At the CAM-B3LYP level, Sr3MoO6 (space group C2/m) (at 5 GPa) shows a calculated direct band gap of 7.074 eV and an optical transition energy (median) of 12.80 eV.

According to vdW-DF, Pb₂Ir₃Co₃Ca₄ (space group R-3m) ((0001) plane strained biaxially by +2%) has a net magnetic moment μ of 0.31 μB per atom.

According to r²SCAN, PtLaSbO₆ (space group P312) has a formation energy per atom of -2.02 eV/atom.

According to r²SCAN, Zr₂HfS₃Se₃ (space group R3) has a m_e* of 0.61 m0.

At the MACE-MPA-0 (machine-learned potential) level, Pt₄Si (space group P4/nmm) (remark: without LO-TO splitting) shows a top zone-centre optical mode of 367 cm^-1.

At the r²SCAN level, Pt₅Rh (space group P4/mmm) ((001)-plane biaxial strain: +4.5%, cell clamped out of plane) shows an avg. NN distance r_NN of 2.824 Å, a shortest center-to-vertex distance in the Pt coordination polyhedron of 2.785 Å and a maximum first-shell Pt–neighbour separation r_max of 2.893 Å.

At the r²SCAN level, SbNO (space group Cc) shows an aggregate shear-wave velocity V_S of 1.603 km/s and a θ_D from elastic constants of 195.9 K.

At the Stillinger-Weber (force field) level, ordered CdS₀.₂₅Se₀.₇₅ (space group P3m1) shows a polycrystalline shear modulus in the Voigt-Reuss-Hill approximation of 33.50 GPa, a VRH-averaged elastic modulus E of 83.62 GPa, an elastic modulus C11 of 102.0 GPa, an elastic modulus C12 of 34.20 GPa, an elastic modulus C13 of 29.92 GPa and an elastic modulus C33 of 106.3 GPa.

At the PBEsol+DMFT level, VCoGe (space group Pnma) (+2% biaxial strain in the (100) plane) shows a calculated energy gap of 0.00 eV.

According to PET-OMAD-S (machine-learned potential), Sn₃Ge₂Si (space group P3m1) has a volume of 28.0 Å³ per atom.

At the AM05 level, Al₈Cu₄Rh₃Co (space group Imm2) shows an electronic DOS in a window of about ±0.4 eV centered on the Fermi energy of 0.132 states/eV per atom.

According to PBE0, O3-type sodium cobalt oxide has a calculated direct band gap of 5.002 eV.

According to HSEsol, B2 RuTi has a calculated energy gap of 0.00 eV. Measurements on RuTi (Pm-3m) find a band gap of 0 eV (B2, a metal, no gap).

According to HSE06, ZnPtCu₃ (space group C2/c) has a formation energy per atom of -0.24 eV/atom.

At the PBEsol level, Co₂ZrEr (space group Fm-3m) ((110)-plane biaxial strain: +3%, cell clamped out of plane) shows a largest single-site spin moment (m_max) of 2.593 μB and an average in-plane stress (tensile positive) of 7.133 GPa.

At the r²SCAN level, RaCrS2 (space group P4/nmm) shows a longitudinal sound velocity v_l (polycrystalline) of 4.072 km/s, an aggregate shear-wave velocity V_S of 2.249 km/s and a θ_D from elastic constants of 253.6 K.

According to PBEsol, Sn₃Pd₈ (space group C2/m) (+3% uniaxial strain parallel to [100]) has an E_strain of 3.352 meV/atom and a uniaxial stress (+ tensile, − compressive) of 2.281 GPa.

According to r²SCAN, RuTiSc (space group Pmmm) has a formation energy per atom of -0.43 eV/atom.

At the PBEsol level, V4Fe5Ge (space group P4/mmm) shows an electronic DOS in a window of about ±0.2 eV centered on the Fermi energy of 1.142 states/eV per atom, a spin polarisation near the Fermi level of 62.55 % and a largest single-site spin moment (m_max) of 0.969 μB.

At the SevenNet-0 (machine-learned potential) level, Ga4AlInN6 (space group R3) (+1% biaxial strain in the (11-20) plane) shows an E_strain of 2.299 meV/atom and an average in-plane stress (tensile positive) of 3.001 GPa.

According to PET-OMat-S (machine-learned potential), Al₃NiPt₂ (space group R3m) has a bulk elastic modulus of 132 GPa.

At the PBEsol level, Lu (space group P63/mmc) (remark: without LO-TO splitting) shows a top zone-centre optical mode of 127 cm^-1.

At the PBEsol level, Zr₃Hf₃Y₄O₁₈ (space group Cm) (at a pressure of 5 GPa) shows a m_e* of 0.87 m0.

According to r²SCAN, Fe₁₇La₂ (space group R-3m) ((0001) plane strained biaxially by +1%) has a net magnetic moment μ of 2.21 μB per atom.